Computed values

MgPt4Pd4 (space group I4/mmm); r²SCAN; lattice constant a 8.399 Å; lattice constant c 3.856 Å